First-principles data

With r²SCAN, we obtain for a (001)-oriented YZrSiS₂ surface [#129] (slab: large) an adsorption energy of H by r2SCAN of 0.23 eV, an adsorption energy of CO by r2SCAN of -0.40 eV and an adsorption energy of H less that of CO by r2SCAN of 0.63 eV.

Calculations on Hf₂CN [#141] (slab: large) with r²SCAN yield an adsorption energy of H by r2SCAN of -0.01 eV, an adsorption energy of S by r2SCAN of -1.34 eV and an adsorption energy of H less that of S by r2SCAN of 1.33 eV.

With r²SCAN, we obtain for a (001)-oriented CrFe₂Pt₄ surface [#139] an adsorption energy of H by r2SCAN of -0.47 eV, an adsorption energy of O by r2SCAN of 1.78 eV and an adsorption energy of H less that of O by r2SCAN of -2.25 eV.

Calculations on the (001) surface of Hf6Zr8Pd7 [I4/mmm] (slab: large) with r²SCAN yield an adsorption energy of H by r2SCAN of -0.26 eV.

Calculations on SrCu9Si4 [I4/mcm] (slab: large) with r²SCAN yield an adsorption energy of H by r2SCAN of -0.26 eV.

Calculations on a (110)-oriented BaCuAs surface [#198] (slab: large) with r²SCAN yield an adsorption energy of H by r2SCAN of -0.30 eV, an adsorption energy of CO by r2SCAN of -1.00 eV and an adsorption energy of H less that of CO by r2SCAN of 0.70 eV.

Calculations on a (100)-oriented CuSbSe surface [#62] (slab: large) with r²SCAN yield an adsorption energy of H by r2SCAN of 0.41 eV, an adsorption energy of Cl by r2SCAN of -0.29 eV and an adsorption energy of H less that of Cl by r2SCAN of 0.70 eV.

Calculations on a (0001)-oriented Ti₂ZnSb₃ surface [#160] with r²SCAN yield an adsorption energy of H by r2SCAN of -0.15 eV, an adsorption energy of CH3 by r2SCAN of 0.30 eV and an adsorption energy of H less that of CH3 by r2SCAN of -0.45 eV.

With r²SCAN, we obtain for the (114) surface of MgPd2Ga [I4/mmm] (slab: large) an adsorption energy of H by r2SCAN of -0.40 eV, an adsorption energy of CO by r2SCAN of -0.84 eV and an adsorption energy of H less that of CO by r2SCAN of 0.44 eV.

With r²SCAN, we obtain for hexagonal Laves phase zirconium dialuminide (slab: large) (remark: −0.68 eV and −0.53 eV on other faces) an adsorption energy of H by r2SCAN of -0.81 eV.

Calculations on a (20-1)-oriented Hf₂Zr₆C₅O₄ surface [#12] (slab: large) with r²SCAN yield an adsorption energy of H by r2SCAN of 0.11 eV.

Calculations on the (116) surface of ZrIn2 [I41/amd] (slab: large) with r²SCAN yield an adsorption energy of H by r2SCAN of -0.61 eV, an adsorption energy of N by r2SCAN of -1.66 eV and an adsorption energy of H less that of N by r2SCAN of 1.05 eV.

With r²SCAN, we obtain for a (101)-oriented Cu₄Ga₃OsTe₈ surface [#81] (slab: large) an adsorption energy of H by r2SCAN of -0.42 eV, an adsorption energy of S by r2SCAN of -0.73 eV and an adsorption energy of H less that of S by r2SCAN of 0.31 eV.

Calculations on a (110)-oriented Ti₄Ni₅Sb₅ surface [#82] (slab: large) with r²SCAN yield an adsorption energy of H by r2SCAN of -0.91 eV, an adsorption energy of N by r2SCAN of -1.93 eV and an adsorption energy of H less that of N by r2SCAN of 1.03 eV.

With r²SCAN, we obtain for a (001)-oriented RhCdSn surface [#38] an adsorption energy of H by r2SCAN of -0.16 eV, an adsorption energy of S by r2SCAN of -1.01 eV and an adsorption energy of H less that of S by r2SCAN of 0.85 eV.

With r²SCAN, we obtain for a (010)-oriented Ti₄Nb₂V₂Re₄Hg₃ surface [#65] (slab: large) an adsorption energy of H by r2SCAN of 0.65 eV.

With r²SCAN, we obtain for a (001)-oriented ScHfGe surface [#129] (slab: large) an adsorption energy of H by r2SCAN of 0.04 eV.

Calculations on a (0001)-oriented Pt₄CdGa₄Si₃ surface [#160] (slab: large) with r²SCAN yield an adsorption energy of H by r2SCAN of -0.18 eV, an adsorption energy of CO by r2SCAN of -0.52 eV and an adsorption energy of H less that of CO by r2SCAN of 0.34 eV.

Calculations on the (111) surface of Pd2AuTl [P4/mmm] (slab: large) with r²SCAN yield an adsorption energy of H by r2SCAN of -0.50 eV, an adsorption energy of S by r2SCAN of -0.75 eV and an adsorption energy of H less that of S by r2SCAN of 0.25 eV.

Calculations on a (010)-oriented Zr₂Si₃As surface [#63] (slab: large) with r²SCAN yield an adsorption energy of H by r2SCAN of -0.39 eV, an adsorption energy of CO by r2SCAN of -0.64 eV and an adsorption energy of H less that of CO by r2SCAN of 0.26 eV.

Calculations on a (110)-oriented Heusler Co₂NbAl surface [#225] (slab: large) with r²SCAN yield an adsorption energy of H by r2SCAN of -1.00 eV, an adsorption energy of N by r2SCAN of -2.14 eV and an adsorption energy of H less that of N by r2SCAN of 1.15 eV.

With r²SCAN, we obtain for a (210)-oriented HfPtSi surface [#62] (slab: large) an adsorption energy of H by r2SCAN of -0.47 eV.

Calculations on a (110)-oriented YNi₇O₁₂ surface [#204] with r²SCAN yield an adsorption energy of H by r2SCAN of -1.88 eV.

Calculations on a (10-10)-oriented ReB2-type ruthenium diboride surface [#194] (slab: large) with r²SCAN yield an adsorption energy of H by r2SCAN of -0.79 eV, an adsorption energy of S by r2SCAN of -1.45 eV and an adsorption energy of H less that of S by r2SCAN of 0.66 eV.